First-principles data

When gaseous Cu(O2CH)2 (name: bis(formato)copper) is calculated with ωB97M-V//ωB97X-D3(BJ), the proportion of Cu 3d character in the extra electron's orbital at the rearranged anion geometry is 65 %, the proportion of Cu 4s character in the extra electron's orbital at the rearranged anion geometry is 16 %, the proportion of O 2p character in the extra electron's orbital at the rearranged anion geometry is 16 % and the root-mean-square radius of the orbital occupied by the excess electron in the rearranged anion is 1.3 angstrom.